DFT results

monoclinic ZrO2, osmium atom occupying a zirconium lattice site (OsZr), charge +1, spin 3/2, about C1 symmetry, nucleus: Zr with 7 O at 2.04 to 2.35 Å, 3.38 Å from the atom with the most spin by r²SCAN on HSE06 geometries -> spin density integrated over the atom's Voronoi cell 0.009 electrons
alpha-Al2O3 (R-3c), C on O's site next to Zn on Al's site, charge +1, atom: C with 2 O at 1.56 to 1.57 Å, 1 Zn at 2.01 Å and 2 Al at 2.02 to 2.16 Å, part of the defect by r²SCAN ΔSCF (remark: such values missed their lab check; less sure, as charge may have moved towards the hole) -> C 1s BE shift referenced to the carbon-on-aluminum defect with charge +1 -5.62 eV, final-state contribution to the C 1s core-level shift relative to C on the Al site in charge state +1 -0.52 eV
ZnO, molybdenum atom occupying a zinc lattice site (MoZn), charge +3, spin 1/2, about Cs symmetry, nucleus: Zn with 4 O at 1.90 to 2.20 Å, 3.12 Å from the atom with the most spin, mean of 2 alike by r²SCAN on HSE06 geometries -> ⁶⁷Zn quadrupolar coupling constant CQ 40.0 MHz, spin density integrated over the atom's Voronoi cell 0.007 electrons
solid Rh(C12H21Si)(C5H11Si)2 (C12H21Si has SMILES Cc1c(C)c([Si](C)(C)C)[c-](C)c1C, C5H11Si has SMILES [CH-]=C[Si](C)(C)C), molecular P212121 phase with a 4-formula-unit primitive cell by rev-vdW-DF2 -> average Rh-C bond distance 2.207 angstrom, shortest intermolecular carbon–hydrogen contact distance 2.50 angstrom, closest approach of hydrogen atoms in different molecules 2.18 angstrom, shortest intermolecular silicon–hydrogen contact distance 3.27 angstrom
α-cristobalite SiO2(101) surface with 4.9 single silanol groups per nm², band of the free O-H stretch of hydrogen-bonded OH2 bonded to La (one mode per cell) at the reacting site after the step La-O-H* + Hf(NMe2)4 → La-O-Hf(NMe2)3* + HNMe2 (earlier: LaCp3 binds at O-H and loses Cp as CpH, then H2O replaces the grafted group's Cp with OH, releasing CpH (twice)), supercell cross-section 1.6 nm² by rev-vdW-DF2 (remark: not checked against measurements; other bonds also changed, which the equation doesn't show; the product may have lower forms) -> out-of-plane IR intensity per cell 21 km/mol
a-InGaZnO4 (cooling rate 270 K/ps), hydroxyl's O at interstitial H (charge -1; with two electrons trapped on metals) by DFT-r2SCAN (remark: such values missed their lab check; a learned potential made the glass; some sites may ionize in a larger cell; some sites aren't minima in HSE06; most sites include a lasting rearrangement of the glass; most sites are probably less stable than at charge +1) -> mean absolute ¹⁷O NQCC (C_Q) of 34 oxygen sites 5.53 MHz, smallest absolute ¹⁷O quadrupole coupling constant C_Q among 34 sites 3.46 MHz, ¹⁷O C_Q magnitude (max of 34 sites) 7.29 MHz, 1σ scatter of absolute ¹⁷O C_Q values over 34 sites 1.11 MHz
the aqueous cleavage of the Si-Si bond of SiH-Si at a corner of a ten-atom cage cut from silicon and capped with H, as on a (111) face (a cluster model of silicon) by OH⁻, 3 further explicit waters, etchant at 1 mol/L, associative path by ωB97M-V/C-PCM//B3LYP-D4 (remark: this method missed its lab check; no saddle was found, so a constrained structure stands in for it; in ωB97M-V/SMD it lies below a neighboring minimum, so is no barrier from that side) -> G(TS2) − G(separated reactants) for the Si–Si bond-breaking step at 25 °C 17.4 kJ mol⁻¹
amorphous oxide with a metal composition of In:Ga:Zn = 1:4:1, metal with a share of the trapped electrons at an O vacancy (charge 0) by HSE06 on r²SCAN geometries (remark: such values missed their lab check; a learned potential made the glass; some sites include a lasting rearrangement of the glass) -> average absolute value of e²qQ/h (C_Q) for ⁶⁷Zn at 4 such sites occupied by zinc 27.2 MHz, ⁶⁷Zn C_Q magnitude (min of 4 Zn sites) 14.9 MHz, upper end of the range of ⁶⁷Zn C_Q magnitudes across 4 sites occupied by zinc 44.4 MHz, variability (1 SD) in the magnitude of the ⁶⁷Zn QCC (C_Q) across 4 Zn-occupied sites 14.7 MHz, average absolute value of e²qQ/h (C_Q) for ⁷¹Ga at 44 such sites occupied by gallium 21.8 MHz, smallest magnitude of the ⁷¹Ga quadrupole coupling constant C_Q over 44 sites where the metal is Ga 6.3 MHz
reaction AlCpCl2* → AlCpCl* + Cl* on Al-terminated Ni2Al3(10-11) by harmonic transition-state theory on optB88-vdW//rev-vdW-DF2 (remark: the same calculation in rev-vdW-DF2 missed its lab check on barriers) -> log10 of the forward rate constant in s⁻¹ at 200 °C 8.2, log10 of the forward rate constant in s⁻¹ at 300 °C 8.7, log10 of the forward rate constant in s⁻¹ at 400 °C 9.0, log10 of the reverse reaction rate per site in s⁻¹ at unit coverages and 300 °C 8.9, common logarithm of the reaction probability per molecule striking the surface from the gas at 300 °C 0.0
amorphous oxide with a metal composition of In:Ga:Zn = 4:2:3, O atom (bonded to 1 In, 1 Ga and 1 Zn; 2.41 Å from the defect) at interstitial H (charge +1; as a hydroxyl; nearest metals In at 2.6 Å, In at 2.7 Å, In at 2.8 Å, In at 2.9 Å and Ga at 3.1 Å) by HSE06 on r²SCAN geometries (remark: such values missed their lab check; a learned potential made the glass) -> oxygen-17 quadrupolar coupling C_Q 5.31 MHz
CH3CCHC(ads) → CH2CCHC(ads) + H(ads) on RuAl(110) with mixed Al/Ru termination by RPBE//rev-vdW-DF2 (remark: not checked against measurements) -> reaction energy with each species adsorbed separately -0.09 eV
Ge(100)-(2×1), with one H on each dimer atom, In atom (in C2H6In; bonded to 2 C, and to Ge of the surface) of the adsorbed product of the step Ge-H* + InMe3 → Ge-InMe2* + CH4, coverage 0.78 per nm² by HSE06 ΔSCF on r²SCAN+rVV10 geometries (remark: not checked against measurements; the product may have lower forms) -> In 3d5/2 binding energy shift relative to In bonded to 3 C in gas-phase trimethylindium -1.29 eV
initially bare Cu2O(111), after adsorbing 7.3 HCl per nm², 1.24 nm² cell by r²SCAN+rVV10 (remark: a rebuilt layer, which a real surface needn't reach; from a provisional projection) -> mean H-O ICOHP for added hydrogen bonded to 1 O -9.00 eV, ICOBI_avg (H–O) for added H with 1 H–O bonds 0.73
the gas-phase dissociation Al(OH)(Me-amd)2⁺ → Al(OH)(Me-amd)⁺ + Me-amd, Me-amd: N,N'-dimethylacetamidinato by ωB97M-V//ωB97X-D3(BJ) (remark: not checked against measurements) -> dissociation energy at 0 K 2.83 eV
ZrN (Fm-3m), interstitial Ge by DFT-r2SCAN (remark: not checked against measurements; it pushes an atom of N off its site) -> dissolution energy of Ge, referenced to bulk Ge 8.10 eV
beta-YF3, bromine atom occupying a fluorine lattice site (BrF), at the 4c lattice site, which has 3 yttrium and 8 fluorine atoms as neighbours (mean distance 2.63 Å) by DFT-r2SCAN -> nearest-neighbour Br–Y distance, charge state -4 2.70 angstrom, magnitude of the Br displacement from its lattice site for defect charge -4 0.34 angstrom
AlN(10-10) surface, no adsorbates or surface termination groups, reaction WF6 → WF5* + F* (dissociative adsorption), periodic surface cell, 0.93 nm² by rev-vdW-DF2//r²SCAN+rVV10 (remark: r2SCAN+rVV10 missed its lab check on barriers; a lower path may exist; other bonds change too) -> activation energy for the back reaction 2.66 eV
clean β-Ga2O3(010) surface, surface O atom (bonded to 2 Ga, and to Si of the adsorbate; 0.2 Å above the adsorbate-free surface's top heavy atom) beside reacted SiMe2(NMe2)2 (split into C4H12NSi (on Ga and O) and C2H6N (on Ga)), adsorbate coverage of 0.73 per nm² by PBEsol ΔSCF on r²SCAN+rVV10 geometries (remark: its lab check passed, but had no case like this; the surface is metastable, as it has a lower form; other products may be lower) -> O 1s BE (vs. E_vac of the adsorbate-free surface, one-point calibration to experiment) 537.54 eV, XPS chemical shift of O 1s from the substrate component 1.12 eV
a-InGaO (In:Ga = 1:5), O atom (neighbours Ga at 1.84 Å (which has 5 O), Ga at 1.96 Å (5 O), Ga at 1.98 Å (5 O), Ga at 2.21 Å (5 O)), defect-free, melt-quenched sample 8 by r²SCAN ΔSCF (remark: not checked against measurements; a learned potential made the glass) -> O 1s core-level binding energy shift relative to the O average in the defect-free film -0.05 eV
a-InZnO (In:Zn = 5:1), H atom (of a hydroxyl; nearest O at 0.973 and 2.41 Å; its O has In at 2.24 Å (which has 6 O), In at 2.30 Å (6 O), In at 2.32 Å (5 O)) at interstitial H (charge -1; as a hydroxyl; nearest metals In at 2.6 Å, In at 3.0 Å, In at 3.0 Å, In at 3.3 Å and In at 3.3 Å) by HSE06 on r²SCAN geometries (remark: such values missed their lab check, which had only other elements; a learned potential made the glass; the structure isn't a minimum in HSE06; it may ionize in a larger cell; metals trap two of the electrons, and in HSE06 such forms are almost never as stable as charge +1; includes a lasting rearrangement of the glass) -> ²H NMR quadrupolar coupling parameter C_Q 0.280 MHz, asymmetry parameter of the nuclear quadrupole interaction 0.01
4H-SiC, scandium atom occupying a silicon lattice site next to an oxygen atom occupying a carbon lattice site (ScSi–OC), 4H polytype, charge 0, spin 1/2, on the hexagonal site of C and the quasi-cubic site of Si, about C1 symmetry, nucleus: Sc with 1 O at 2.05 Å and 3 C at 2.11 to 2.15 Å, part of the defect, 3.05 Å from the atom with the most spin by DD-PBE0 on HSE06 geometries (remark: transition-metal guests' couplings missed their lab check) -> a_iso(⁴⁵Sc) 28.8 MHz, axial anisotropic part b of the scandium-45 hyperfine tensor (A∥ = a + 2b) 13.4 MHz
the reaction Al(N(CH3)2)2(acac)* → Al(N(CH3)2)2* + acac* on Al-terminated NiAl(100), acac: acetylacetonate by r²SCAN+rVV10//rev-vdW-DF2 (remark: this method puts whole depositions too far uphill) -> reaction energy with each species adsorbed separately -0.02 eV
aqueous ClO⁻ oxidation of Si–H in Si(OSiH3)2(SiH3)-H, a native-oxide-on-silicon cluster model, 3 extra explicit H2O, [etchant] = 1 M, multistep oxidation pathway by ωB97M-V/SMD//B3LYP-D4 (remark: this method missed its lab check; no saddle was found, so a constrained structure stands in for it; in ωB97M-V/SMD it lies below a neighboring minimum, so is no barrier from that side) -> Gibbs free energy of the first transition state (Si-O bond formation) relative to the separated reactants at 25 °C 30.2 kJ mol⁻¹
C interstitial near the amorphous HfO2/amorphous InGaZn4O7 interface, 4.5 Å into the amorphous InGaZn4O7 from interface 2, bonded to 3 O at charge +4, bonded to 1 Ga + 2 O at charge +2 by DFT-HSE06 (remark: one site in one model; the defect moves or rebonds away from this site; this method missed its lab check) -> Fermi-contact term A_iso for Ga-69, atom of highest spin density, q = +3 3259.0 MHz